* bixbyite indium oxide (Ia-3, No. 206), Nb_In, on the 24d site with 6 O neighbours at a mean 2.19 Å: HSE06 (remark: a further charge may be stable) most positive stable charge state 2 e, lowest stable defect charge state 0.00 e
* the reaction C2H2* → CHC* + H* on Ni/Si-terminated NiSi(010) (axes b < a < c): optB88-vdW//rev-vdW-DF2 (remark: the same calculation in rev-vdW-DF2 missed its lab check) activation energy from the adsorbed reactant 1.54 eV, transition-state level on the energy profile, with the gas-phase reactant as zero -1.14 eV
* chalcopyrite CuTlSe2: r2SCAN lattice parameter along the a axis 5.892 Å, c lattice constant 11.844 Å [experiment: a = 5.83 Å (chalcopyrite, 300 K)]
* Cu3Au-type Cu3Pt: HSE06 (remark: not checked against measurements) ρ₀λ product (constant mean free path approximation) 9.48 ×10⁻¹⁶ Ω m²
* isolated neutral P–Cd atom pair, lowest electronic state found, relative to the separate atoms: scalar-relativistic CCSD(T) (remark: not checked against measurements) interaction energy at a separation of 1.3 Å 30.67 eV, interaction energy at a separation of 1.4 Å 20.53 eV, interaction energy at a separation of 1.5 Å 13.75 eV, interaction energy at a separation of 1.6 Å 9.094 eV, interaction energy at a separation of 2 Å 1.433 eV, interaction energy at a separation of 2.2 Å 0.596 eV
* amorphous oxide with a metal composition of In:Ga:Zn = 1:3:2, O atom (bonded to 1 In, 1 Ga and 1 Zn; 3.34 Å from the defect) at interstitial H (charge +1; as a hydroxyl; nearest metals Ga at 2.3 Å, Zn at 2.4 Å, Ga at 3.3 Å, Zn at 3.3 Å and Zn at 3.4 Å): r2SCAN (remark: such values missed their lab check; a learned potential made the glass) NQCC C_Q for ¹⁷O 4.31 MHz, asymmetry parameter η of the electric field gradient tensor 0.16
* SiO2 on Si0.75Ge0.25(001) strained to Si, O vacancy (charge 0; 2.7 Å into the amorphous SiO2 from the interface; nearest its centre are Si at 1.2 Å, Si at 1.5 Å and O at 2.1 Å) in a stack: PBEsol on HSE06 geometries (remark: atoms' shifts narrowly missed their lab check; one small model of the interface; the alloy is an ordered stand-in) defect-induced initial-state O 1s binding-energy shift for one atom 2.6 Å from the defect center (lower-valued of 2 site types at that distance) -0.05 eV, initial-state O 1s core-electron binding energy shift (ΔCEBE) induced by the defect on one atom lying 2.6 Å from its centre, the higher in value of 2 classes at that radius 0.01 eV, defect-induced O 1s BE shift in the initial-state approximation (one atom, 3.2 Å from the defect center) 0.06 eV, defect-induced Si 2p BE shift in the initial-state approximation (one atom, 3.4 Å from the defect center) 0.12 eV, defect-induced Si 2p BE shift in the initial-state approximation (one atom, 3.7 Å from the defect center) 0.05 eV, defect-induced O 1s BE shift in the initial-state approximation (one atom, 3.7 Å from the defect center) 0.01 eV
* aqueous Ga(OH)2(H2O)-NHGa(OH)2(H2O) + HBr reaction (Ga–N cleavage, GaN cluster model), 3 further explicit waters, etchant at 1 mol/L, its parts already together, a path on which the metal first binds the new group: ωB97M-V/C-PCM//B3LYP-D4 (remark: this method missed its lab check; includes the metal's uptake of water; the metal may hold too few waters; forms with a further bridge, which can be much lower, were left out) reactant-complex free energy at 25 °C, referenced to the free reactants -28.0 kJ mol⁻¹, ΔG_TS1 relative to the sum of the isolated reactants (Ga–Br bond making, T = 25 °C) -22.3 kJ mol⁻¹, Gibbs free energy change from the separated reactants to the bond-intact intermediate bearing a new non-water ligand on the metal center at 25 °C -47.4 kJ mol⁻¹, G(TS2) − G(separated reactants) for the Ga–N bond-breaking step at 25 °C -5.8 kJ mol⁻¹, free energy of the product complex with respect to the isolated reactants at 25 °C -68.6 kJ mol⁻¹
* Pb3Y (Pm-3m, No. 221), r2SCAN structure: r2SCAN ρ₀λ product (constant mean free path approximation) 10.1 ×10⁻¹⁶ Ω m²
* perovskite modification of CaTiO3, stress-free, space group Pnma, pseudocubic axes a ≤ b ≤ c: PBEsol (remark: not checked against measurements; its symmetry isn't settled) average bond angle at the anions bridging octahedra 153.8 °, max. cell-angle deviation from 90° 1.1 °
* one Al interstitial in carbon-doped oxide (SiCOH) with one in four bridges being CH2, charge 0, mean over cells: r2SCAN (remark: the glass is a bond-switching model) Bader net charge q_B of Al at the top of the migration barrier 1.02 e, total magnetic moment at the transition state of migration 1 μ_B, nearest-neighbour distance of Al at the migration saddle point 1.66 Å, network deformation energy of the glass in the activated state of the diffusion hop 3.61 eV
* tetragonal (P42/nmc) HfO2 with Sr on 3.12% of the cation sites and compensating vacancies on 1.56% of the O sites, clamped to the polar phase's (001) plane at -2% biaxial strain, in its own lowest orientation, one quasi-random Hf31SrO63 cell: r²SCAN+rVV10 (remark: this method missed its lab check; the tetragonal cell is distorted, and is tetragonal only on average; linear only in small fields) one third of the trace of the static dielectric tensor at fixed strain 30.4, clamped static out-of-plane κ for a fourfold axis lying in the film plane 40.0, ε_min^S (static, smallest principal value) 23.2, intermediate principal static dielectric constant at constant strain 26.6, largest eigenvalue of the static dielectric tensor at fixed strain 41.5
* tungsten-doped R3m InGaZnO4 with a dopant concentration of 1.4×10²¹ cm⁻³ (11.1% of the gallium sites), crystal with Ga and Zn in separate layers, periodic array of neutral dopants, at the undoped r2SCAN lattice, site symmetry m, no spin-orbit coupling: TASK on r²SCAN geometries (remark: not checked against measurements; another form is close in energy, and other methods may prefer it) calculated mean energy of the in-gap dopant band (majority spin, VBM = 0) 2.48 eV, calculated onset of the in-gap majority-spin impurity band (VBM set to zero) 2.46 eV, calculated in-gap IB maximum, E_max − E_v (majority spin) 2.49 eV, fractional occupation of the majority-spin impurity band in the band gap 100 %, dopant (W) contribution to the spin-majority defect band in the gap 71 %, weight of the majority-spin in-gap impurity band on the neighbors of W 20 %
* ZnMe2 adsorbed on bare cubic TaN(100), distorted, coverage 0.65 per nm², intact: vdW-DF2 (remark: the same calculation in r2SCAN+rVV10 missed its lab check; the thin slab distorts; the surface is metastable, as it has a lower form) adsorption energy, defined as E(adsorbate/surface) − E(surface) − E(free adsorbate) -0.37 eV
* dissociation of adsorbed OBO into adsorbed BO and O on Rh(111): optB88-vdW//rev-vdW-DF2 (remark: not checked against measurements) energy change of the surface reaction, each species adsorbed on its own 0.56 eV
* alpha-alumina, N_O, charge +2, spin 1/2, about C1 symmetry, nucleus: Al with 5 O at 1.83 to 1.96 Å and 1 N at 2.11 Å, 2.11 Å from the atom with the most spin: HSE06 ²⁷Al quadrupolar coupling constant 4.95 MHz, η_Q 0.56, net spin within the atom's Voronoi cell 0.004 electrons, spin-up minus spin-down s occupation in the atom's PAW sphere -0.002 electrons, spin-up minus spin-down p occupation in the atom's PAW sphere 0.001 electrons, N_d↑ − N_d↓ in the atom's PAW sphere 0.003 electrons
* polar o-phase HfO2 with Zr on 75% of cation sites, the dopants occupying neighbouring cation planes one after another, perpendicular to the Pca2_1 c axis, stress-free, Zr24Hf8O64 cell, uniform polarization reversal through the tetragonal structure: LDA (remark: the same calculation in r2SCAN+rVV10 missed its lab check; real films switch at far lower fields) intrinsic coercive field from max. dE/dP along the path, forward switching 12.8 MV/cm, intrinsic coercive field from the maximum slope of the switching path, backward 12.8 MV/cm
* delta-titanium nitride, H_N: RPBE (remark: not checked against measurements) relaxation volume -0.3 Å^3, formation energy sensitivity to equibiaxial tensile strain in the (001) plane, ∂E_form/∂ε 7 meV/%, formation energy change per unit tensile strain under [100] uniaxial stress 3 meV/%
* a-InGaZnO4 (cooling rate 270 K/ps), In atom (bonded to 4 O; to 5 O without the defect; 2.22 Å from the defect) at an O vacancy holding one H (charge +1; as H on metal; the missing O was bonded to 1 In, 1 Ga and 2 Zn; nearest metals Ga at 1.9 Å, In at 2.2 Å, Zn at 2.3 Å, Zn at 2.5 Å and Zn at 3.6 Å): r2SCAN (remark: such values missed their lab check, which had only other elements; a learned potential made the glass; includes a lasting rearrangement of the glass) ¹¹⁵In quadrupolar coupling constant C_Q -313 MHz, asymmetry parameter η of the electric field gradient tensor 0.31
* formation of [Ni(C6H5O3)(H2O)4]⁺ from [Ni(H2O)6]²⁺ and C6H5O3⁻ with release of 2 H2O in aqueous solution, ligand, in any protonation state: maltolate: LC-ωPBE-D3(BJ)/SMD//B3LYP-D4 with no outer waters (remark: the same calculation in ωB97M-V/SMD missed its lab check; the method's mean absolute error on like measurements is 8.8 log units) log stability constant (log₁₀ K) at 25 °C 16.8
* reaction Co(acac)2(g) + 11 H2(g) → Co(s) + 2 CH3CHCH2(g) + 4 CH4(g) + 4 H2O(g), acac: acetylacetonate: RPBE//rev-vdW-DF2 (remark: this method missed its lab check, putting depositions too far uphill) ZPE-uncorrected reaction energy (electronic energies only) -6.98 eV, reaction free energy at 200 °C with each gas at 1 bar -5.27 eV, reaction free energy at 300 °C with each gas at 1 bar -5.24 eV, reaction free energy at 400 °C with each gas at 1 bar -5.18 eV
* formation of the CO⁺/W(CO)3(N2)⁻ ion pair in electron collisions with free W(CO)4(N2) molecules: ωB97M-V//ωB97X-D3(BJ) (remark: not checked against measurements) thermochemical onset at 0 K 14.32 eV
* shorted metal-ferroelectric-metal structure of Pca2_1 ZrO2(111) with N-terminated MoN(0001) as top and bottom electrodes, 6 cation planes thick, NiAs-type MoN strained to fit the film, abrupt single-domain model, polarization counted from cubic fluorite: PBEsol with a finer k-mesh on r²SCAN+rVV10 geometries (remark: the same calculation in HSE06 missed its lab check; an electrode reconstructed; the film became distorted at an interface) conduction-band offset from the electrode Fermi level (P away from the interface) 2.51 eV, E_C − E_F at the interface that the polarisation points towards 2.26 eV, E_F − E_V at the interface that the polarisation points away from 1.34 eV, Φ_p (P pointing toward the interface) 1.59 eV
* isolated neutral Se–Zr atom pair, lowest electronic state found, relative to the separate atoms: scalar-relativistic CCSD(T) (remark: not checked against measurements; less sure, as one determinant describes the pair poorly) interaction energy at a separation of 1.2 Å 74.11 eV